Computed values

[RPBE on r²SCAN+rVV10 geometries] ferroelectric Pca2_1 Hf0.5Zr0.5O2(001) film sandwiched between Mo(110) electrodes under short-circuit conditions, down-polarized monodomain film of 8 cation planes, chemically ordered, abrupt contacts, mismatch taken up by straining the bcc Mo, cubic fluorite as the zero of P, top contact with a complete La layer replacing the outermost cations and 1/2 O missing per cation replaced (remark: not checked against measurements): ΔΦBn (top interface, vs. stoichiometric interface) = 0.68 eV
[optB88-vdW//rev-vdW-DF2] the reaction cyclo[CH(SiI3)CHCHCHCH]* → (Cp)* + SiI3* on Si/Ti-terminated C54-TiSi2(131) (axes a < b < c) (remark: the same calculation in rev-vdW-DF2 missed its lab check; it probably has a faster way to split): forward activation barrier from the adsorbed reactant = 0.06 eV, energy of the activated complex relative to the reactant in the gas phase = -2.34 eV
[DFT-HSE06] alpha-gallium(III) nitride, Sn–Mn defect pair (SnGa–MnGa), q = 0, S = 5/2, approximately C1 symmetry: net spin magnetization summed over all Ga sites = 0.10 electrons, net spin magnetization summed over all Mn sites = 4.56 electrons, net spin magnetization summed over all N sites = 0.33 electrons, net spin magnetization summed over all Sn sites = 0.01 electrons
[r²SCAN ΔSCF on r²SCAN+rVV10 geometries] hydroxylated (0001) surface of α-Al2O3 with OH coverages of 5.1 nm⁻² (terminal) and 5.1 nm⁻² (bridging), N atom (in NH4, which has no bond to the surface; bonded to 4 H; donating 5 H bonds to O) of reacted NH3 (turned into NH4 (with H from the slab, with no bond to the surface)), adsorbate coverage of 0.73 per nm² (remark: not checked against measurements; other products may be lower): EB(N 1s) − EB(N 1s of N bonded to 3 H in gas-phase NH3) = 1.51 eV, initial-state N 1s chemical shift referenced to N bonded to 3 H atoms in the free NH3 molecule = 3.03 eV, N 1s final-state shift (screening part only) vs. N bonded to 3 H in NH3(g) = -1.52 eV
[RPBE-D3(0) on r²SCAN+rVV10 geometries] one B atom on isolated single-layer h-BN with a tetravacancy (N + 3 nearest neighbours) whose 6 rim atoms are O-substituted (remark: barely checked against measurements): binding energy Eb at the lowest-energy site (with respect to the isolated atom, positive for binding) = 2.45 eV, energy of the deepest site relative to adsorption on the pristine sheet = -1.88 eV
[DFT-r2SCAN] Ti5Si3 [P63/mcm], Br migration by the interstitial mechanism, at the highest saddle for diffusion along [001], Br next to 3 Ti: lower vibrational energy ħω of Br perpendicular to the migration path (host atoms fixed) = 34 meV, energy ħω of the higher of the two Br modes transverse to the diffusion path (frozen lattice) = 34 meV
[PBE0-D3(BJ)//ωB97X-D3(BJ)] the gas-phase silylation Ir(Me-amd)(CO)2 + Si2H6 → Ir(SiH3)(CO)2 + SiH3N(C(CH3)(NCH3))(CH3), Me-amd: N,N'-dimethylacetamidinate (remark: not checked against measurements): ΔHTS (298 K, singlet, step 1 of 2, vs. separated reactants) = 32.6 kJ/mol
[r²SCAN+rVV10//rev-vdW-DF2] WO2Cl2* → WO2Cl* + Cl* step on Si-terminated t-WSi2(112) at a N(CH3)2 precoverage of 4.0 nm⁻², cell cross-section 1.24 nm^2 (remark: the same calculation in rev-vdW-DF2 missed its lab check on clean surfaces' barriers; the saddle has no imaginary mode on a rigid slab; the surface itself rearranges; the layer rearranges into a higher form than its reference, and a lower one may exist; any barrier to entering the layer is left out): energy of the activated complex relative to the reactant in the gas phase = -1.16 eV
[LAK on r²SCAN geometries] a-In–Ga–Zn–O with cation ratio In:Ga:Zn = 2:3:1, O atom (bonded to 2 Ga and 2 Zn; to 1 In, 2 Ga and 1 Zn without the defect; 3.68 Å from the defect) at an O vacancy holding one H (charge -1; as H on metal; the missing O was bonded to 2 In, 1 Ga and 1 Zn; nearest metals In at 1.7 Å, Zn at 2.2 Å, Ga at 2.3 Å, In at 3.1 Å and Ga at 3.4 Å) (remark: such values missed their lab check; a learned potential made the glass; it may ionize in a larger cell; metals trap two of the electrons, and in HSE06 such forms are almost never as stable as charge +1; the sign means little, as η is near 1): ¹⁷O quadrupole coupling C_Q (eQV_zz/h) = -2.69 MHz
[r²SCAN+rVV10] antimonselite (antimony triselenide), Cl interstitial (Cl_i): Bader charge of the Cl atom in charge state -1 = -0.66 e
[r²SCAN + T-matrix and Boltzmann transport] bixbyite indium(III) oxide, Se-for-O substitution (SeO), charge state +4, off-site Se (interstitial–vacancy-like), free-carrier scattering neglected, defect concentration 1×10²⁰ cm⁻³ (remark: this method missed its lab check on dopants that give free carriers; the defect's scattering is probably a little low): κ_lat(200 K) = 10.3 W/(m K), κ_lat(400 K) = 6.10 W/(m K), κ_lat(600 K) = 4.59 W/(m K)
[DFT-r2SCAN] a regular As-As bond with added H near the interface of Al2O3 on As-terminated In0.5Ga0.5As(001), 1.2 Å into the In0.5Ga0.5As from interface 2, the lower As-terminated (001) face of In0.5Ga0.5As against Al2O3 (remark: one site in one model; a lower state of another sort isn't counted; the passivant doesn't stay bonded at the defect; not checked against measurements): H dissociation energy to an interstitial site 9.1 Å into In0.5Ga0.5As, EF at EV of In0.5Ga0.5As (positive if bound) = 1.29 eV, binding energy (bound if positive) versus interstitial H at a depth of 9.1 Å in In0.5Ga0.5As, Fermi energy at mid-gap of In0.5Ga0.5As = 1.29 eV, Eb (positive = bound) vs. H_i at 9.1 Å depth in In0.5Ga0.5As, EF = E_CBM of In0.5Ga0.5As = 1.29 eV
[B3LYP-D4/C-PCM with no outer waters] [TiCl3(H2O)3](aq), octahedral, spin multiplicity 2: shortest titanium–chlorine bond length = 2.321 Å, greatest distance from Ti to a bonded Cl atom = 2.413 Å, r_min(Ti–O_water) = 2.109 Å, Ti–H2O bond length (max) = 2.188 Å
[ωB97M-V//ωB97X-D3(BJ)] the gas-phase dissociation Mg(SiMe3)Cl⁻ → Mg(SiMe3)⁻ + Cl (remark: not checked against measurements): fragmentation energy at 0 K = 4.52 eV
[DFT-HSE06] β-Ga2O3 [C2/m], N on O's site next to a vacancy of Ga, on the Ga site with 4 O neighbours at a mean 1.84 Å and the O site with 3 Ga neighbours at a mean 1.87 Å, net spin 1 μB at charge +1 and 2 μB at charge 0, in a metastable form at charge +1 (remark: it has rearranged away from the named sites; the same atoms are lower as another defect; one charge is never the lowest (negative U); such energies were too low in their lab check): vertical photoionisation energy for electron release from charge state 0 = 3.72 eV
[DFT-r2SCAN] C [Fd-3m], Li on C's site, net spin 1 μB at charge -2 and 0 μB at charge -3 (remark: an unsure charge correction; the carrier changes its orbital on the way; such barriers missed their lab check, and real ones can be far lower): classical barrier for electron capture at charge state -2 (configuration-coordinate diagram) = 0.06 eV, Eb (Marcus), electron capture, q = -2 = 0.15 eV